First-principles data

| Formula | Case | Theory | Remark | Change in formation energy at +2% biaxial strain in the (001) plane (charge +1, Fermi level at the valence band top) [meV] |
|---|---|---|---|---|
| 4H-silicon carbide | Ge-B pair (Ge_Si–B_C), in its lowest form at each charge | hybrid DFT (HSE06) | the spin is unsure; a charge isn't stable at this strain; not checked against measurements | -151 |